First-principles data

Formula & Space group & Case & Method & Remark & Result \\
\hline
zincblende ZnS & - & substitutional Ti on the Zn site, lowest formation energy configuration for each q & DD-r2SCAN & not checked against measurements & isotropic principal value of the elastic dipole (positive if it expands the crystal) (charge 0) 4.1 eV \\
wurtzite ZnO with Ga on 4.17% of the cation sites and compensating vacancies on 2.08% of the cation sites & - & stress-free, one quasi-random Zn45Ga2O48 cell, uniform polarization reversal through the layered hexagonal structure & r2SCAN+rVV10 & - & spontaneous polarization (half the charge switched along c) 84.9 μC/cm²; mean travel of the anions relative to the cations 1.240 Å; effective charge of an anion over its travel -2.00 e \\
zincblende GaP & - & substitutional Hf on the Ga site, lowest formation energy configuration for each q & r2SCAN meta-GGA & not checked against measurements & lowest principal value of the elastic dipole (positive if it expands the crystal) (charge 0) 4.1 eV; middle principal value of the elastic dipole (positive if it expands the crystal) (charge 0) 7.4 eV; highest principal value of the elastic dipole (positive if it expands the crystal) (charge 0) 7.4 eV \\
Ni(CO)4 on Ni-terminated δ-Ni2Si(100) (b < a < c setting) with 7.6 H nm⁻² preadsorbed & - & A = 1.05 nm² & optB88-vdW//rev-vdW-DF2 & the same calculation in rev-vdW-DF2 missed its lab check on clean surfaces; the layer rearranges into a higher form than its reference, and a lower one may exist; an adsorbed state may be short-lived; it may split as it lands & adsorption energy (negative if bound) -1.95 eV; change in adsorption energy from the clean surface (positive if weaker) 0.14 eV \\
CH3CH(CH3)NC(CH3)NC(CH3)CH3/NiAl(100) (Al-terminated) & - & - & RPBE//rev-vdW-DF2 & the same calculation in rev-vdW-DF2 missed its lab check on binding energies & harmonic free energy of adsorption at 10 Pa (200 °C) -0.17 eV; harmonic free energy of adsorption at 10 Pa (300 °C) 0.16 eV; harmonic free energy of adsorption at 10 Pa (400 °C) 0.48 eV \\
zincblende GaAs & - & W in an interstitial position, charge +2, spin 1, about C3v symmetry, nucleus: As with 4 Ga at 2.50 to 2.53 Å and 1 W at 2.78 Å, 2.78 Å from the atom with the most spin, mean of 3 alike & r2SCAN on HSE06 geometries & the isotropic part lacks core polarization; in a test radical the isotropic part was over 25% off the all-electron value & isotropic ⁷⁵As hyperfine coupling a 11.1 MHz; axial ⁷⁵As hyperfine coupling b (A∥ = a + 2b) 17.2 MHz \\
rhombohedral LaAlO3 & - & pair made of substitutional N on the O site and substitutional Si on the Al site, charge 0, atom: Si with 1 N at 1.79 Å and 5 O at 1.84 to 1.86 Å, part of the defect & r2SCAN ΔSCF & such values missed their lab check; the frozen core may make Si's shifts 10 to 20% too large & core-level Si 2p binding-energy shift (relative to Si on Al's site at charge +1) -0.60 eV; initial-state part of the Si 2p shift (relative to Si on Al's site at charge +1) -0.49 eV; final-state (screening) part of the Si 2p shift (relative to Si on Al's site at charge +1) -0.11 eV \\
O vacancy with added F near the interface of orthorhombic Hf0.5Zr0.5O2(100) on amorphous SiO2 & - & 1.8 Å beyond interface 1, inside orthorhombic Hf0.5Zr0.5O2 & HSE06 hybrid DFT & one site in one model; the defect moves or rebonds away from this site; not checked against measurements & passivation reaction energy (negative if exothermic) exchanging atoms with F2 molecules (Fermi level at mid-gap of orthorhombic Hf0.5Zr0.5O2) -3.00 eV; passivation reaction energy (negative if exothermic) from HF, releasing 1/2 H2 (Fermi level at mid-gap of orthorhombic Hf0.5Zr0.5O2) -0.09 eV \\
GeAsSe & Pnna & interstitial P & r2SCAN+rVV10 & the guest may have taken a host atom's site & Bader charge of the P atom (defect charge +1) -0.45 e \\
rocksalt MgO & - & pair made of substitutional Li on the Mg site and the Mg vacancy, charge -1, spin 1, about C2v symmetry, nucleus: O with 6 Mg at 2.09 to 2.15 Å, 2.89 Å from the atom with the most spin, mean of 2 alike & HSE06 hybrid DFT & - & net p spin on the atom (in its PAW sphere) 0.034 electrons \\
pristine GaN(10-10) & - & Al atom (bonded to 2 C, and to N of the surface) of intact adsorbed AlMe3, adsorbed at an areal density of 1.01/nm² & HSE06 ΔSCF on r2SCAN+rVV10 geometries & not checked against measurements; partly dissociated, with a bond stretched by over 18%; at best metastable, as a reacted form is lower & core-level Al 2p3/2 binding-energy shift (relative to Al bonded to 3 C in gaseous AlMe3) -0.81 eV \\
In-Ga-Zn oxide (amorphous, 4:1:1 metal atomic ratio) & - & In atom (bonded to 6 O; 3.65 Å from the defect) at an O vacancy (charge +2; the missing O was bonded to 3 In; nearest metals In at 2.3 Å, In at 2.4 Å, In at 2.8 Å, In at 3.6 Å and In at 3.6 Å) & r2SCAN meta-GGA & such values missed their lab check, which had only other elements; a learned potential made the glass; includes a lasting rearrangement of the glass & quadrupole coupling C_Q of ¹¹⁵In 133 MHz; field-gradient asymmetry η 0.63 \\
a-InGaO (In:Ga = 1:5) & - & O atom (bonded to 3 Ga; 2.84 Å from the defect) at an O vacancy holding one H (charge +1; as H on metal; the missing O was bonded to 1 In and 2 Ga; nearest metals Ga at 1.9 Å, Ga at 2.1 Å, In at 2.2 Å, Ga at 3.6 Å and Ga at 3.6 Å) & r2SCAN meta-GGA & not checked against measurements; a learned potential made the glass; without the cell's charged background, about 0.2 eV higher per unit of positive charge; with the core hole its sign may differ & initial-state O 1s binding-energy shift (relative to its element's mean in the defect-free film) 0.32 eV; initial-state O 1s binding-energy shift (relative to the same atom without the defect) 0.12 eV \\
hydroxylated α-Al2O3(0001) with 15.3 bridging OH per nm² & - & reaction O-H* + (O)2TaCl3* → (O)3TaCl2* + HCl (later ligand exchange; following O-H* + TaCl5 → O-TaCl4* + HCl and then O-H* + O-TaCl4* → (O)2TaCl3* + HCl; the grafted Ta is bonded to two O and one OH of the surface), simulation cell of area 1.37 nm² & transition-state theory on r2SCAN+rVV10 & this method missed its lab check on barriers; the products lie above the transition state & log10 of the rate constant of crossing the barrier in s⁻¹ (100 °C) 1.3; log10 of the rate constant of crossing the barrier in s⁻¹ (200 °C) 3.8; log10 of the rate constant of crossing the barrier in s⁻¹ (300 °C) 5.5; log10 of the rate constant of crossing the barrier in s⁻¹ (400 °C) 6.6 \\
gas-phase reaction Ir(Me-amd)(C2H4)2 → Ir(C2H4)2 + Me-amd & - & Me-amd: N,N'-dimethylacetamidinato & a collision-limit estimate on CCSD(T)//PBE0-D3(BJ) & not checked against measurements; the program warned about an electronic state & log10 of an upper bound on the high-pressure rate constant in s⁻¹ (200 °C) -18.8; log10 of an upper bound on the high-pressure rate constant in s⁻¹ (300 °C) -12.0; log10 of an upper bound on the high-pressure rate constant in s⁻¹ (400 °C) -7.2 \\
low quartz (SiO2) & - & substitutional Hg on the Si site, charge +1, spin 3/2, about C1 symmetry, nucleus: Si with 4 O at 1.59 to 1.69 Å, 3.96 Å from the atom with the most spin & r2SCAN on HSE06 geometries & a lower, rearranged state exists; the ground state is unsure; the isotropic part lacks core polarization & isotropic ²⁹Si hyperfine coupling a 8.72 MHz; axial ²⁹Si hyperfine coupling b (A∥ = a + 2b) -0.19 MHz \\
second intermediate in the aqueous cleavage of the Si-N bond of Si(NH2)F2-NHSiH3 (a cluster model of silicon nitride) by two HF & - & 3 further explicit waters, etchant at 1 mol/L, its parts already together, associative path; at this point: adduct & ωB97M-V/SMD//B3LYP-D4 & - & Si-N Wiberg bond order (bond to the leaving group) 0.63; intrinsic atomic orbital charge on the central Si 1.92 e; intrinsic atomic orbital charge on the leaving N -1.15 e \\
a CuInP2S6-type monolayer of AgScP2Se6 & - & relaxed from a polar start, dipole pointing up & r2SCAN meta-GGA & not checked against measurements; it has no polar well & calculated band gap 1.95 eV \\
SiH(OH)2–GeH3 + H2O (aqueous Si–Ge cleavage assisted by H3PO4, SiGe cluster model) & - & explicit solvation by 3 further H2O, 1 mol dm⁻³ etchant, by an associative mechanism & LC-ωPBE-D3(BJ)/SMD//B3LYP-D4 & this method missed its lab check & Gibbs energy of the reactant complex relative to the separated reactants (25 °C) 20.8 kJ/mol; Gibbs energy of the first intermediate relative to the separated reactants (adduct, 25 °C) 81.2 kJ/mol; Gibbs energy of the second transition state relative to the separated reactants (Si-Ge breaks, 25 °C) 100.8 kJ/mol; Gibbs energy of the second intermediate relative to the separated reactants (with the bond broken and a new group on the center, 25 °C) 80.6 kJ/mol; Gibbs energy of the product complex relative to the separated reactants (25 °C) -70.6 kJ/mol \\
gaseous GeCl2(OMe2) & - & name: dichloro(dimethyl ether)germanium & G0W0@ωB97X-D3(BJ)//ωB97X-D3(BJ) & not checked against measurements & binding energy of occupied level 15 (counted from the highest, with levels of like energy grouped) 22.5 eV; binding energy of occupied level 16 (counted from the highest, with levels of like energy grouped) 23.8 eV; binding energy of occupied level 17 (counted from the highest, with levels of like energy grouped) 24.5 eV; binding energy of occupied level 18 (counted from the highest, with levels of like energy grouped) 24.6 eV; binding energy of occupied level 19 (counted from the highest, with levels of like energy grouped) 33.4 eV \\
wurtzite AlN & P63mc & pair made of substitutional Ca on the Al site and substitutional Zr on the Al site, charge 0, atom: Ca with 4 N at 2.19 to 2.23 Å, part of the defect & r2SCAN ΔSCF & such values missed their lab check, which had only other elements & core-level Ca 2p binding-energy shift (relative to Ca on Al's site at charge -1) 0.65 eV; initial-state part of the Ca 2p shift (relative to Ca on Al's site at charge -1) 0.68 eV; final-state (screening) part of the Ca 2p shift (relative to Ca on Al's site at charge -1) -0.03 eV \\
V_O + H near the SiO2/Si(001) interface & - & depth in a-SiO2 = 0.5 Å, relative to interface 1 & r2SCAN meta-GGA & one site in one model; not checked against measurements & binding energy (positive if bound) relative to a free H atom (charge +1 before and after) 4.39 eV; binding energy (positive if bound) relative to a free H atom (charge 0 before and after) 1.27 eV; binding energy (positive if bound) relative to a free H atom (Fermi level at the VBM of Si) 1.95 eV; binding energy (positive if bound) relative to a free H atom (Fermi level at mid-gap of Si) 1.57 eV; binding energy (positive if bound) relative to a free H atom (Fermi level at the CBM of Si) 1.28 eV \\
aqueous cleavage of the Ti-N bond of Ti(OOH)(OH)2-NHTi(OH)3 (a cluster model of titanium nitride in peroxide) by HF2⁻ & - & microsolvated by 3 extra waters, 1 mol/L etchant, metal binds the entering ligand first & r2SCAN-D4/SMD//B3LYP-D4 & this method missed its lab check; a structure keeps a stray imaginary mode; rough, as its top isn't a saddle; the metal has fewer neighbors than in many solids, so may react far more easily than its film; the metal may hold too few waters; ωB97M-V's barriers on metals are below measured ones; forms with a further bridge, which can be much lower, were left out & Gibbs energy barrier at 25 °C (largest rise from the reactants or any minimum reached first) 14.2 kJ/mol; log10 of the Eyring rate per bond in s⁻¹ (25 °C, 1 mol/L of etchant) 10.3 \\
a-Zr2Al2O7 & - & one H2 molecule & r2SCAN on r2SCAN+rVV10 geometries & not checked against measurements; a learned potential made the glass; for the intact gas, which may also react with the glass; in some cells one of the path's saddles is unconfirmed, so the barrier may be too low, or a lower path may be missing, or the gas reacts beyond the saddle, or the gas only turns or shifts at the saddle & barrier to permeation (highest point of the easiest path through the glass, relative to the free gas, median over 5 cells) 2.35 eV; barrier to diffusion (highest point of the easiest path through the glass, relative to the lowest site, median over 5 cells) 2.02 eV \\